Simulation summary

orthorhombic NbNCl (Pmmn, #59) by HSE06+D3 → magnetic moment 0.0 μB per atom
Ag2CdFe2Se5 (Cmc21) by r2SCAN meta-GGA → magnetic moment 0.0 μB per atom
NbCo2Pt (I-4m2) by r2SCAN+rVV10 → magnetic moment 0.6 μB per atom
monoclinic MnV2O6 (C2/m, #12) by r2SCAN+U → magnetic moment 0.0 μB per atom
tetragonal KTi2F7 (P4/m, #83) by r2SCAN+U → magnetic moment 0.0 μB per atom
NiCoS4 (P21/c) by r2SCAN meta-GGA → magnetic moment 0.2 μB per atom
tetragonal Rb2VCl6 (I4/mmm, #139) by r2SCAN+U (remark: the magnetic order is undecided) → magnetic moment 0.1 μB per atom
CrThO4(IO3)2 (P212121) by r2SCAN+rVV10 → magnetic moment 0.0 μB per atom
TlAcTe2 (Fm-3m) by optB88-vdW → magnetic moment 0.0 μB per atom
monoclinic Rb2AgAuBr6 (C2/m, #12) by r2SCAN+rVV10 → magnetic moment 0.0 μB per atom
orthorhombic Ni5ZnAl2 (Pmm2, #25) by r2SCAN meta-GGA → magnetic moment 0.0 μB per atom
NaLiO (P4/nmm) by r2SCANh → magnetic moment 0.0 μB per atom
KInSe2 (I-42d) by r2SCAN+rVV10 → magnetic moment 0.0 μB per atom
orthorhombic MnO3Cl (Cmc2_1, #36) by GGA-PBE → magnetic moment 0.0 μB per atom
tetragonal TiTa3C4 (I4/mmm, #139) by r2SCAN meta-GGA → magnetic moment 0.0 μB per atom
cubic Rb2LiYH6 (Fm-3m, #225) by GGA-PBE → magnetic moment 0.0 μB per atom